{"formula": "monoclinic SbAs3Se6", "sg": "P2_1/m", "case": "Se-site N, Wyckoff 2e, x = 0.6, y = 0.25, z = 0.44", "xc": "r2SCAN+rVV10 with HSE06 band edges", "transition level above valence band (0/-1) [eV]": 0.00, "transition level below conduction band (0/-1) [eV]": 0.94}
{"formula": "rhombohedral YRbO2", "sg": "R-3m", "case": "Y on the Rb site, in the growth environment that most promotes this defect", "xc": "r2SCAN with HSE06 band edges", "remark": "further charges may be stable", "formation energy with Fermi level at valence band top (charge +2) [eV]": -4.41, "formation energy with Fermi level at valence band top (charge +1) [eV]": -0.17, "formation energy with Fermi level at valence band top (charge 0) [eV]": 4.93}
{"formula": "(100)-oriented monoclinic Mo2InBi3O12 surface", "sg": "C2/c", "case": "terminated by O over O and Mo", "xc": "r2SCAN", "outer atoms move out from slab middle (O) [Å]": -0.34}
{"formula": "GaSb", "sg": "F-43m", "case": "S migration by the interstitial mechanism, zinc-blende, charge 0", "xc": "r2SCAN", "remark": "The final single points moved r2SCAN's barrier by -0.23 eV, so it depends on the k-points, or on which electronic state a run finds", "migration barrier (in all three dimensions) [eV]": 0.81}
{"formula": "PtTe2", "sg": "P-3m1", "case": "neutral Pt vacancy, Pt-rich", "xc": "r2SCAN+rVV10", "formation energy [eV]": 2.05}
{"formula": "wurtzite InN", "sg": "P63mc", "case": "N migration by the vacancy mechanism, charge: -3, path: the easiest that leads in all three directions", "xc": "r2SCAN on a learned potential's paths", "migration barrier in all three directions [eV]": 2.27}
{"formula": "rutile TiO2", "sg": "P4_2/mnm", "case": "interstitial H", "xc": "r2SCAN with HSE06 band edges", "remark": "further charges may be stable", "unpaired electrons (charge +1)": 0.00, "unpaired electrons (charge 0)": 1}
{"formula": "Ga7BN8", "sg": "Cm", "case": "(001) surface, ending in GaBN2 over Ga2N2, from the bulk band edges", "xc": "HSE06", "ionization potential [eV]": 6.61}